Calculated properties

Calculations on tetragonal Ca1 Hf15 Ir16 La8 [P4̄m2] with r²SCAN yield a magnetic moment of 0.0 μB per atom.